DFT results

Q: What does ωB97X-D3(BJ) give for gaseous PhNO2⁻ (doublet, anion of: nitrobenzene)?
A: The N–O bond length is 1.275 Å, the N–C bond length is 1.388 Å, the shortest C–C bond length is 1.390 Å, the maximum C-C bond length is 1.421 Å, the shortest C–H bond length is 1.091 Å and the longest C-H bond is 1.096 Å.